{"formula": "trigonal Te", "case": "interstitial iron atom", "xc": "r²SCAN+rVV10", "Bader charge of the Fe atom in charge state +2 [e]": 0.68, "Bader charge of the Fe atom in charge state +1 [e]": 0.56, "Bader charge of the Fe atom in charge state 0 [e]": 0.44}